Computed values

Al4As3Sb (space group Cm), neutral Al vacancy (site 4 of 4), under +1.2% of biaxial strain in the (10-10) plane (on the ordered crystal's own axes), 32-atom cell; DFT (PBE) (remark: doubtful); net spin moment of the cell 0.154 μB; largest spin moment on one atom 0.035 μB